Calculated properties

GdSCl (P4/nmm, tetragonal); HSE06; calculated band gap: 1.88 eV
ordered In0.5Ga0.25Al0.25N (Amm2, orthorhombic), uniaxial strain ∥ [100]: +1%; B3PW91; calculated smallest direct gap: 2.166 eV; median energy of the optical transitions: 8.073 eV
InAl5SbAs5 (Pmm2, orthorhombic); PBEsol; hole mass (harmonic mean over directions): 0.362 m_e; shear modulus (Hill average): 34.42 GPa; Young's modulus (Hill average): 87.94 GPa; Poisson's ratio (Hill average): 0.278; Vickers hardness (empirical estimate): 5.197 GPa
Ni4Cu5 (I4/mmm); MACE-MPA-0 (machine-learned potential); volume: 11.5 Å³ per atom
Cs4RbKSb2 (P-6m2); HSE06; lattice constant a: 6.369 Å; lattice constant c: 12.00 Å; density: 3.545 g/cm³; mean distance to the nearest neighbour: 3.828 Å
BaFeTeO6 (P312, trigonal); LDA (remark: doubtful: it includes the strain energy of another functional's geometry); formation energy: -1.96 eV per atom
Pb7S5SeTe (R3m, rhombohedral); GAM (remark: doubtful: it includes the strain energy of another functional's geometry); formation energy: -0.38 eV per atom
TiSiC2 (P63mc), -1.5% uniaxial strain along [11-20]; PBEsol; hole mass (harmonic mean over directions): 1.451 m_e
NbAu6Ni (P4/mmm, tetragonal); PET-OMat-S (machine-learned potential); formation energy: 0.10 eV per atom
ordered Hf0.5Ti0.5SeTe (P3m1, trigonal), under an applied pressure of 1.5 GPa; HSE06; calculated band gap: 0.00 eV
ordered HfTiCdAl0.5Ga0.5 (Pmm2, orthorhombic); SevenNet-0 (machine-learned potential); bulk modulus: 100 GPa
Na2TaBiO6 (R3, rhombohedral); MACE-MPA-0 (machine-learned potential); formation energy: -2.00 eV per atom